First-principles data

Task: estimate the r²SCAN+rVV10 result for a neutral Sb atom on Si's site in H-saturated Si(001)-(2×1) with in-plane strain ε_xx = ε_yy = −3.0% (2.22 nm² cell) (remark: a state is metallic, and so sensitive to the k-mesh).
Answer: mean length of the Sb atom's bonds to the host (in the sixth atomic layer) 2.53 Å and mean length of the Sb atom's bonds to the host (in the ninth atomic layer) 2.53 Å